Within hybrid DFT (HSE06), a Ga antisite on the N site (GaN) in monoclinic La2GaN3 [C2/c, #15] (site 4e at 0 0.99 0.25) (remark: further charges may be stable) is found to have a transition level above valence band (+4/0) of 1.48 eV, a transition level below conduction band (+4/0) of 1.15 eV, a transition level above valence band (0/-1) of 1.81 eV, a transition level below conduction band (0/-1) of 0.82 eV, a transition level above valence band (-1/-2) of 2.32 eV and a transition level below conduction band (-1/-2) of 0.31 eV.
An Y monovacancy (VY) in monoclinic YSc2In3Se6 [C2/m, #12] was studied in r²SCAN+rVV10 with HSE06 band edges, where its transition level above valence band (0/-1) equals 0.00 eV, its transition level below conduction band (0/-1) equals 0.73 eV, its transition level above valence band (-1/-2) equals 0.01 eV, its transition level below conduction band (-1/-2) equals 0.72 eV, its transition level above valence band (-2/-3) equals 0.02 eV and its transition level below conduction band (-2/-3) equals 0.71 eV.
Within r²SCAN with HSE06 band edges, Mg on the Er site (MgEr) in hexagonal Er3CuSnS7 [P6_3, #173] (remark: further charges may be stable; 4f levels left out) is found to have a transition level above valence band (0/-1) of 0.65 eV and a transition level below conduction band (0/-1) of 1.83 eV.
A S monovacancy (VS) in monoclinic Cu2MgSiTe3S [Cm, #8] was studied in r²SCAN+rVV10 with HSE06 band edges, where its transition level above valence band (0/-1) equals 1.28 eV, its transition level below conduction band (0/-1) equals 0.44 eV, its transition level above valence band (-1/-2) equals 1.57 eV and its transition level below conduction band (-1/-2) equals 0.15 eV.
Within hybrid DFT (HSE06), the complex formed by Si on the Y site and N on the O site (SiY–NO) in cubic yttrium(III) oxide (remark: N_O–Si_Y(+5) has rearranged away from the named sites; N_O–Si_Y(+5) may not be converged) is found to have a transition level above valence band (+5/+4) of 0.60 eV and a transition level below conduction band (+5/+4) of 5.05 eV.
Within r²SCAN+rVV10 with HSE06 band edges, H at an interstitial site (H_i) in monoclinic InAlTe3 [Cc, #9] is found to have a transition level above valence band (+1/-1) of 0.81 eV and a transition level below conduction band (+1/-1) of 0.80 eV.
Within hybrid DFT (HSE06), N on S's site in LaS2 [Pnma] (site 4c at 0.1 0.25 0.66) is found to have a transition level above valence band (+1/0) of 0.10 eV, a transition level below conduction band (+1/0) of 1.20 eV, a transition level above valence band (0/-1) of 1.16 eV and a transition level below conduction band (0/-1) of 0.14 eV.
Si on the Al site (SiAl) in tetragonal ordered In0.5Al0.5Sb [I-42d, #122] was studied in hybrid DFT (HSE06), where its transition level above valence band (+1/0) equals 1.33 eV and its transition level below conduction band (+1/0) equals 0.00 eV.
Within hybrid DFT (HSE06), N vacancy in wurtzite AlN [P63mc] is found to have a transition level above valence band (0/-1) of 4.77 eV, a transition level below conduction band (0/-1) of 0.83 eV, a transition level above valence band (-1/-2) of 5.44 eV and a transition level below conduction band (-1/-2) of 0.16 eV.
A Zn monovacancy (VZn) in monoclinic Zn4O(AsO4)2 [P2_1/c, #14] (site 4e at 0.29 0.74 0.96) was studied in r²SCAN with HSE06 band edges, where its transition level above valence band (+3/+2) equals 0.45 eV, its transition level below conduction band (+3/+2) equals 3.36 eV, its transition level above valence band (+2/0) equals 0.66 eV, its transition level below conduction band (+2/0) equals 3.15 eV, its transition level above valence band (0/-1) equals 0.86 eV and its transition level below conduction band (0/-1) equals 2.94 eV.
Within DFT (r2SCAN), the complex formed by B on the Si site and B on the Si site (BSi–BSi) in orthorhombic disilicon dinitride oxide [Cmc2_1, #36] (remark: the host may rearrange around B_Si–B_Si(0)) is found to have a transition level above valence band (0/-1) of 0.92 eV.
Within r²SCAN with HSE06 band edges, S on N's site in NH4ScAs2O7 [P21/c] (remark: The perfect crystal gains by a distortion that a defect or a carrier set off in another calculation, so it is probably unstable at 0 K, and these numbers are for the undistorted form) is found to have a transition level above valence band (+1/-1) of 3.52 eV and a transition level below conduction band (+1/-1) of 2.37 eV.